We ran PBEsol on the band of the symmetric Si-C stretch of CH3 bonded to Si (mixed with the symmetric Si-O stretch of O bonded to two Si; one mode per cell) at the reacting site before the step O-SiMe3* + MgCp2 → O-Mg(C5H5)* + Si(C5H5)Me3 (earlier: SiMe3(NMe2) binds at O-H and loses NMe2 as HNMe2) on low-cristobalite SiO2(101) (single-silanol coverage: 4.9 nm⁻²) (supercell cross-section 1.6 nm²) and found that its average length of the stretching bonds is 1.864 Å.